{"formula": "orthorhombic Zn₂TaN₃", "sg": "Cmc2₁", "case": "600 K", "xc": "r2SCAN meta-GGA", "phonon frequency at 50% of cumulative κ_lat (grain size 100 nm) [1/cm]": 79, "phonon frequency at 90% of cumulative κ_lat (grain size 100 nm) [1/cm]": 170}
{"formula": "monoclinic Sr₂NiTeO₆", "sg": "P2₁/c", "case": "300 K", "xc": "r2SCAN+U", "phonon frequency at 50% of cumulative κ_lat (grain size 100 nm) [1/cm]": 71, "phonon frequency at 90% of cumulative κ_lat (grain size 100 nm) [1/cm]": 265}